Calculated properties

A neutral Se interstitial in Cd5Zn3Se2Te6 (R3m) (48-atom cell, from the pure elements) was studied in DFT (PBEsol), where its formation energy equals 0.7 eV.
Within HSEsol, an intermetallic RhNi3(1 1 1) slab (Pm-3m) (t_film = 6.2 Å) (remark: doubtful: it includes the strain energy of another functional's geometry) is found to have a surface energy of 1.5 J/m².
Within r2SCAN+rVV10, a free-standing 2D crystal of ZnS2C2O6F6 (R-3) (2-layer) is found to have a calculated smallest direct gap of 6.920 eV.
Within hybrid DFT (HSE06), a neutral Pd-on-Sn antisite defect (Pd(Sn)) in intermetallic Pd4NiCuSn2 (Pmmm) (32 atoms per supercell) is found to have a density of states within about 0.4 eV of the Fermi level of 0.262 states/eV per atom.
Within vdW-DF2, a Na3Sr2CaSb2Bi(0 1 0) slab (Amm2) (t_film = 7.0 Å) (remark: doubtful: the gap is so narrow that the bands may be crossed or inverted) is found to have a calculated band gap of 0.1 eV.
Within DD-RSH-CAM, Al6P2As3Sb (Pmm2) is found to have a calculated widest gap near the Fermi level of 1.584 eV and a calculated gap between filled and empty levels of 1.584 eV.
Within DFT (PBEsol), the (1 0 0) facet of zirconium nitride Zr4N3 (I4/mmm) (t_film = 11.4 Å) is found to have a work function of 2.8 eV.
Within DFT (PBEsol), an intermetallic Ca2In3(1 0 0) slab (Fdd2) (t_film = 8.1 Å) is found to have a density of states within about 0.2 eV of the Fermi level of 0.619 states/eV per atom.
Within r2SCAN+SOC, an intermetallic Mg4AgGa5(1 0 1) slab (P4/mmm) (t_film = 8.9 Å) is found to have a density of states within about 0.2 eV of the Fermi level of 0.411 states/eV per atom.
Within HISS, the gold tin antimonide Au3SnSb2 (Fmmm) is found to have a density of states within about 0.4 eV of the Fermi level of 0.318 states/eV per atom.
Within HSE12s, Be on the Cu site (Be(Cu)) in L10 AuCu (P4/mmm) (1 of 16 replaced) is found to have a density of states within about 0.4 eV of the Fermi level of 0.238 states/eV per atom.
Within DFT (r2SCAN), a (010) slab of intermetallic Pt5Ni (thickness of about 12 Å, with substitution of the outermost Pt by Pd) (remark: doubtful) is found to have a work function of 5.0 eV.
Mg substituting for Tl in TlCl (Fm-3m) (1 in 16) was studied in DFT (PBEsol), where its substitution energy equals -0.6 eV.
A neutral Pd-on-Cu antisite defect (Pd(Cu)) (next to 2 Cu and 10 Pd) in intermetallic Pd13Cu3 (Amm2) (32-atom cell, Pd-rich growth conditions) was studied in DFT (r2SCAN), where its formation energy equals 0.0 eV.
an intermetallic YGa3(0001) slab (R-3m) (t_film = 9.2 Å) was studied in WC, where its work function equals 3.7 eV.
Within hybrid DFT (HSE06), the (0 0 1) facet of rhodium niobium oxide RhNbO4 (P2/c) (t_film = 12.8 Å) is found to have a mean distance to the nearest neighbour of 1.915 Å, a distance between the film's outermost nuclei of 11.91 Å and a shortest distance between two atoms of 1.813 Å.
A neutral Ni-on-Ti antisite in BaTiNiAs2 (I-4m2) (25-atom cell, from the pure elements) was studied in MACE-MPA-0 (machine-learned potential), where its formation energy equals 1.5 eV.
Within HSE06+D3, a free-standing 2D crystal of TiSn2S2Se4 (C2/m) (layer count 1) is found to have a calculated band gap of 0.7 eV.
intermetallic Hf5MoFe4 (P4/mmm) was studied in DFT (PBEsol), where its formation energy equals -0.3 eV per atom.
a Sc4GaC2Bi(11-20) slab (P-6m2) (t_film = 6.7 Å) was studied in DFT (r2SCAN), where its work function equals 3.0 eV.
intermetallic TaW6Mo (Cmmm) was studied in DFT (LDA), where its density of states within about 0.4 eV of the Fermi level equals 0.426 states/eV per atom.
Mg11CrSi12O36 (Imm2) was studied in DFT (r2SCAN), where its calculated gap between filled and empty levels equals 1.329 eV.
Within DFT (PBEsol), a neutral missing Nb atom (v(Nb)) (4-fold site) in Nb5Ge2Sb (I4/mcm) (32 atoms per supercell) (remark: doubtful: it relaxed to a cell whose proportions differ from the given one's by over 8%) is found to have a density of states within about 0.4 eV of the Fermi level of 0.524 states/eV per atom.
Bi on the vanadium site (Bi(V)) in shcherbinaite (vanadium pentoxide) (1 of 8 replaced) was studied in DFT (r2SCAN), where its lattice constant a equals 3.589 Å, its lattice constant b equals 11.57 Å, its lattice constant c equals 4.509 Å, its mean distance from the doped site to its 5 nearest neighbours equals 2.072 Å and its change in volume per atom equals 4.897 %.
The (1 0 0) facet of scandium rhodium copper silicide ScRhCuSi2 (I-4m2) (t_film = 3.8 Å) was studied in AM05 (remark: doubtful: it includes the strain energy of another functional's geometry), where its surface energy equals 1.9 J/m².
Within DFT (r2SCAN), Zn substituting for Cu in Ag2CuTaTe4 (P-42m) (1 in 4) is found to have a substitution energy of 0.7 eV.
Within hybrid DFT (HSE06), an intermetallic Au2Cu(0 0 1) slab (I4/mmm) (t_film = 16.5 Å) is found to have a work function of 4.9 eV.
Within HISS, Zr on the Sc site (Zr(Sc)) in scandium selenide Sc2Se (P63/mmc) (1 of 16 replaced) is found to have a density of states within about 0.4 eV of the Fermi level of 0.901 states/eV per atom.
the strontium tantalum oxide Sr3Ta2O8 (R-3m) was studied in r2SCAN0, where its calculated widest gap near the Fermi level equals 6.864 eV and its calculated gap between filled and empty levels equals 6.864 eV.
Within MS0, intermetallic YPd4Au3 (Pmma) is found to have a density of states within about 0.4 eV of the Fermi level of 0.362 states/eV per atom.
Within hybrid DFT (HSE06), scheelite-type yttrium orthovanadate is found to have a formation energy of -3.1 eV per atom.
A neutral S-on-Pt antisite defect (S(Pt)) (site 1 of 5) in Pt5S5Se4Te (P3m1) (45 atoms per supercell) was studied in rVV10, where its density of states within about 0.4 eV of the Fermi level equals 0.282 states/eV per atom.